First-principles data

Crystal; Space group; Case; Theory; Remark; Result
Pb2AlTaO6; P4/mmm; -; LDA; -; "hole effective mass (harmonic mean over directions) 0.440 mₑ; Hill shear modulus 116.3 GPa; Young's modulus (Voigt–Reuss–Hill average) 293.2 GPa; elastic stiffness c11 390.8 GPa; elastic stiffness c12 117.2 GPa"
Sc3Ga2AlN6; Cm; +1.6% biaxial strain in the (100) plane; AM05; -; hole effective mass (harmonic mean over directions) 0.812 mₑ
AlN6Sc5; P31m; -; r2SCAN; -; hole effective mass (harmonic mean over directions) 0.390 mₑ
AlGa2N3; P3m1; ε_[11-20] = +3%, uniaxial; r²SCAN+D3(BJ); -; "hole effective mass (harmonic mean over directions) 0.486 mₑ; energy difference ΔE with respect to the unstrained lattice 8.821 meV/atom; tension-positive uniaxial stress 8.503 GPa"
Cs2HgS2; Pbam; -; PBE; -; hole effective mass (harmonic mean over directions) 3.109 mₑ
LiO6SbZr2; P4/mmm; -; mBJ; doubtful; hole effective mass (harmonic mean over directions) 1.928 mₑ
ordered AlP0.25Sb0.75; Pmm2; biaxially strained by +2% in the (001) plane; r2SCAN; doubtful; hole effective mass (harmonic mean over directions) 0.233 mₑ
ordered W0.75Mo0.25O3; P4/mmm; -; LAK; doubtful; hole effective mass (harmonic mean over directions) 1.739 mₑ
C2SiZr; P3m1; -; PBEsol; -; hole effective mass (harmonic mean over directions) 0.207 mₑ
Pb2HfTiO6; P4mm; +1.6% biaxial strain in the (001) plane, other dimensions held; PBE; -; "hole effective mass (harmonic mean over directions) 0.606 mₑ; energy difference ΔE with respect to the unstrained lattice 6.127 meV/atom; ⟨σ_∥⟩ (tension positive) 4.651 GPa"
rock-salt LiCl; Fm-3m; -; LDA; -; hole effective mass (harmonic mean over directions) 1.197 mₑ
corundum-type In2O3; R-3c; +2.4% biaxial strain in the (0001) plane; PBE; -; "hole effective mass (harmonic mean over directions) 2.622 mₑ; energy difference ΔE with respect to the unstrained lattice 13.04 meV/atom; ⟨σ_∥⟩ (tension positive) 6.640 GPa"
lead metastannate; Pm-3m; fixed PbTiO3 cell; r2SCAN; -; hole effective mass (harmonic mean over directions) 0.663 mₑ
Sc2Ga2AlN5; I4mm; -; PBEsol; doubtful: the gap is so narrow that the bands may be inverted; hole effective mass (harmonic mean over directions) 0.368 mₑ
TiAsCl; P3m1; -; LDA; -; "hole effective mass (harmonic mean over directions) 1.373 mₑ; Hill shear modulus 26.03 GPa; Young's modulus (Voigt–Reuss–Hill average) 63.70 GPa; elastic stiffness c11 114.4 GPa; elastic stiffness c12 27.18 GPa"
CdMg3S3Te; P3m1; +2% (0001) biaxial strain, out-of-plane dimension fixed; LDA; -; hole effective mass (harmonic mean over directions) 0.432 mₑ
oldhamite (calcium sulfide); -; +1.5% (001) biaxial strain, out-of-plane dimension fixed; PBE+D3; -; "hole effective mass (harmonic mean over directions) 0.504 mₑ; energy difference ΔE with respect to the unstrained lattice 4.618 meV/atom; ⟨σ_∥⟩ (tension positive) 2.060 GPa"
AlInC3N6; R3c; -; PBEsol; -; hole effective mass (harmonic mean over directions) 1.574 mₑ
ordered Sc0.5In0.5N; R-3m; -; r2SCAN; -; hole effective mass (harmonic mean over directions) 0.430 mₑ
LaLuO6Y2; Pm; ε_[010] = -2%, uniaxial; LAK; doubtful; hole effective mass (harmonic mean over directions) 1.254 mₑ
Cs2BiAsO4; C2; on the lattice of Cs2BiSbO4; PBEsol; -; hole effective mass (harmonic mean over directions) 2.239 mₑ
ordered MgTe0.25Se0.75; R3m; -3% (0001) biaxial strain, out-of-plane dimension fixed; r2SCAN; -; hole effective mass (harmonic mean over directions) 0.499 mₑ
C8Si7Zr; P3m1; -; GLLB-SC; -; hole effective mass (harmonic mean over directions) 0.422 mₑ
GeBi2Te4; R-3m; -; PBE; -; hole effective mass (harmonic mean over directions) 0.082 mₑ
Cu2HgHfS4; I-42m; -; PBE; -; "hole effective mass (harmonic mean over directions) 1.125 mₑ; Hill shear modulus 16.53 GPa; Young's modulus (Voigt–Reuss–Hill average) 45.76 GPa; elastic stiffness c11 80.65 GPa; elastic stiffness c12 59.03 GPa"
ordered Mo0.5W0.5O3; Amm2; +1.6% (001) biaxial strain, out-of-plane dimension fixed; r2SCAN; doubtful; hole effective mass (harmonic mean over directions) 1.664 mₑ
AlNi2O6Sb; R3; biaxially strained by +1% in the (0001) plane; PBE; doubtful; hole effective mass (harmonic mean over directions) 5.974 mₑ
Pt2S2Se4Ti; -; 2D sheet, uniaxially strained by +2% along a shortest lattice vector; PBEsol; -; "hole effective mass (harmonic mean over directions) 0.414 mₑ; energy difference ΔE with respect to the unstrained lattice 3.056 meV/atom; uniaxial membrane stress (negative in compression) 1.416 N/m"
B2NP; -; 2D sheet, uniaxially strained by -1.6% along a shortest lattice vector; LAK; -; hole effective mass (harmonic mean over directions) 0.288 mₑ
AgCr2K3O8; P-3m1; [0001]–[1-100] shear strain: +2.25%; PBE; doubtful: the cell may not be fully relaxed; "hole effective mass (harmonic mean over directions) 5.896 mₑ; energy difference ΔE with respect to the unstrained lattice 0.198 meV/atom; τ 0.192 GPa"
O8ScTa2Y; P2; +1.6% (001) biaxial strain, out-of-plane dimension fixed; PBEsol; doubtful; hole effective mass (harmonic mean over directions) 2.422 mₑ
Mg5O6Zn; C2/m; biaxially strained by -1.2% in the (001) plane; PBEsol; doubtful; hole effective mass (harmonic mean over directions) 1.579 mₑ